First-principles data

| formula | case | method | remark | IR intensity per cell from the dynamic dipole normal to the surface [km/mol] |
|---|---|---|---|---|
| otherwise H-covered Si(110) | band of the bend of SiH bonded to Ge and two Si (2 modes per cell) at the reacting site after the step SiH2Cl* → SiH* + HCl(g) (at two bonded surface atoms (Ge-SiH2Cl and Ge-H)), 1.3 nm² cell | PBEsol | not checked against measurements; the product may have lower forms | 0.7 |
| (101) surface of α-cristobalite SiO2 with 4.9 Q³ silanols/nm² | band of the symmetric N-C stretch of CH3 bonded to N (mixed with the rock of CH3 bonded to N; one mode per cell) at the reacting site after the step O-H* + SiMe2(NMe2)2 → O-SiMe2(NMe2)* + HNMe2, 1.6 nm² cell | rev-vdW-DF2 | not checked against measurements; the product may have lower forms | 22 |